Calculated properties

crystal  space group  case  method  remark  result
Ir  Fm3̄m  suspended (111)-oriented film, 3.11 nm in thickness,, 14-atomic-layer-thick film  r2SCAN meta-GGA  not checked against measurements  formation energy per atom relative to the parent bulk crystal at 0 K 0.144 eV/atom; energy relative to bulk, normalised to the nominal surface area (T = 0 K) 2.51 J/m²
TaN  P6̄m2  suspended (101̄0)-oriented film, 0.76 nm in thickness,, 6 atomic layers thick, inequivalent surfaces, Ta termination on top  RPBE on rescaled r²SCAN geometries  not checked against measurements  formation energy per atom relative to the parent bulk crystal at 0 K 0.440 eV/atom; energy relative to bulk, normalised to the nominal surface area (T = 0 K) 2.45 J/m²
CuAl₂  I4/mcm  suspended (110)-oriented film, 3.11 nm in thickness,, 29-layer slab, Al-terminated on both sides, outermost Al–Al interlayer spacing 1.35 Å before relaxation  RPBE on rescaled r²SCAN geometries  not checked against measurements  excess energy with respect to bulk at 0 K with metallic aluminum as the reference for surplus atoms 0.058 eV/atom; nominal-area surface energy γ (0 K, excess atoms at the chemical potential of bulk Al metal) 0.96 J/m²
Rh  Fm3̄m  suspended (100)-oriented film, 1.33 nm in thickness,, 7-atomic-layer-thick film  r2SCAN meta-GGA  not checked against measurements  formation energy per atom relative to the parent bulk crystal at 0 K 0.336 eV/atom; energy relative to bulk, normalised to the nominal surface area (T = 0 K) 2.60 J/m²